First-principles data

## Au1 La1 (R-3m)
GGA-PBEsol results
longitudinal speed of sound in a polycrystal: 2.825 km/s
transverse speed of sound in a polycrystal: 0.999 km/s
elastic Debye temperature: 110.6 K

## Cr6 Si1 W1 (Pm-3)
SevenNet-0 (machine-learned potential) results
longitudinal speed of sound in a polycrystal: 5.880 km/s
transverse speed of sound in a polycrystal: 2.493 km/s
elastic Debye temperature: 361.8 K

## Y2CrNiGe4 (Amm2)
GGA-PBEsol results
remark: not the ground state
longitudinal speed of sound in a polycrystal: 4.447 km/s
transverse speed of sound in a polycrystal: 1.967 km/s
elastic Debye temperature: 251.6 K

## Pd1 Ta1 (R-3m)
LDA+SOC results
longitudinal speed of sound in a polycrystal: 4.640 km/s
transverse speed of sound in a polycrystal: 2.214 km/s
elastic Debye temperature: 296.7 K